formula; system; functional; remark; result
oxygen vacancy near the a-SiO2/a-InGaZnO4 interface; 2.2 Å deep in the a-InGaZnO4 layer measured from interface 2, bonded to 1 Ga and 2 Zn; HISS; "one site in one model; one charge is only metastable; the glass itself may hold the carrier; the defect moves or rebonds away from this site; not converged with the cell's size; an unsure charge correction; a lower structure may be missing; the same calculation in HSE06 missed its lab check"; transition level above valence band of amorphous InGaZnO4 (+2/+1) 3.99 eV
oxygen vacancy near the a-Al2O3/a-InGaZnO4 interface; 3.2 Å deep in the a-Al2O3 layer measured from interface 1, bonded to 4 Al; TASK; "one site in one model; one charge is only metastable; the same calculation in HSE06 missed its lab check"; transition level above valence band of amorphous InGaZnO4 (+1/0) 2.80 eV